crystal	symmetry	theory	remark	formation enthalpy [eV per atom]	experiment
YAl<sub>3</sub>N<sub>4</sub>	P3m1, trigonal	DFT-r2SCAN	doubtful: it includes the strain energy of another functional's geometry	-1.44	-
Mo<sub>6</sub>IrPt	Pm-3, cubic	TPSS	doubtful: it includes the strain energy of another functional's geometry	-0.07	-
ScGe<sub>2</sub>SbS<sub>5</sub>	P3m1, trigonal	PET-MAD-S 1.6 (machine-learned potential)	doubtful: it includes the strain energy of another functional's geometry	-0.75	-
K<sub>2</sub>Ge<sub>2</sub>Se<sub>5</sub>	C2/c, monoclinic	DFT (LDA)	-	-0.65	-
Ta<sub>4</sub>MnP	P4/mcc, tetragonal	DFT-PBE	-	-0.35	-
TaWS2Se2	P3m1	PBE+D3(BJ)	-	-0.85	-
La<sub>2</sub>MnFeO<sub>6</sub>	Fm-3m, cubic	DFT (LDA)	doubtful: it includes the strain energy of another functional's geometry	-2.82	-
CsGeI<sub>3</sub>	Pnma, orthorhombic	DFT-r2SCAN	-	-1.06	-
AgGaS<sub>2</sub>	P-6m2, hexagonal	r²SCAN+D3(BJ)	-	-0.20	AgGaS2 (I-42d): formation enthalpy -302.8 kJ/mol (298 K, EMF)
MoRu<sub>2</sub>IrO<sub>8</sub>	Cmm2, orthorhombic	DFT (LDA)	-	-1.62	-
AlMoN<sub>2</sub>	P-3m1, trigonal	DFT (LDA)	-	-1.30	-
ZnPbPAs	I2<sub>1</sub>2<sub>1</sub>2<sub>1</sub>, orthorhombic	DFT (LDA)	-	0.07	-
MoP	Fm-3m, cubic	DFT-PBEsol	-	-0.07	-
SbNbC<sub>2</sub>	P6<sub>3</sub>mc, hexagonal	PBE+D3(BJ)	-	0.73	-
Sc<sub>3</sub>TiN<sub>4</sub>	Pm-3m, cubic	RPBE	-	-1.66	-
rock-salt GeSe	Fm-3m, cubic	DFT (LDA)	-	-0.25	GeSe (Pnma): formation enthalpy -50.3 kJ/mol, or -0.26066 eV/atom (298.15 K)